Task: estimate the r2SCAN+rVV10 result for La6Ge3TeS2 in C2/m, no. 12.
Answer: occupied Ge 4p band center relative to the Fermi level -0.82 eV, n(Te 5s) per atom summed over filled states 1.6, occupied Te 5s band center relative to the Fermi level -11.38 eV, n(Te 5p) per atom summed over filled states 4.4, occupied Te 5p band center relative to the Fermi level -3.18 eV and n(S 3p) per atom summed over filled states 4.7

Q: What does r2SCAN meta-GGA give for Fe5Co3 in R-3m, no. 166?
A: The G is 121 GPa, the Young modulus is 304 GPa, the lateral contraction ratio ν is 0.25, the mass per unit volume is 8.31 g/cm3, the K is 206 GPa and the A^U is 0.35.

Task: estimate the r2SCAN with spin–orbit coupling result for C12H17NO3S in P-1, no. 2.
Answer: r²SCAN bandgap including SOC 3.97 eV

Task: estimate the r2SCAN meta-GGA result for NbNi6Al in P-6m2, no. 187.
Answer: stiffness matrix element C11 360 GPa, stiffness matrix element C12 164 GPa, stiffness matrix element C13 126 GPa, stiffness matrix element C33 407 GPa and stiffness matrix element C44 65.2 GPa

Task: estimate the r2SCAN meta-GGA result for V6CrAl in Amm2, no. 38.
Answer: average Bader charge of V 0.14 e, average Bader charge of Cr -0.56 e and average Bader charge of Al -0.28 e

Q: What does r2SCAN with spin–orbit coupling give for Fr2FeTe2 in Ibam, no. 72?
A: The magnetocrystalline anisotropy energy per unit volume is 0.38 MJ/m³ and the magnetic anisotropy ΔE is 0.51 meV per magnetic atom.

Task: estimate the r2SCAN meta-GGA result for MgIn2Ga3 in C2/c, no. 15.
Answer: density of electronic states at εF 0.37 per eV per atom

Q: What does r2SCAN+rVV10 shifted to the HSE06 gap give for Na2Ce2US6 in C2/m, no. 12?
A: The refractive index along c* at a wavelength of 589 nm is 2.09, the refractive index nb at 589 nm is 2.32 and the refractive index at 589 nm for light polarized along a is 2.33.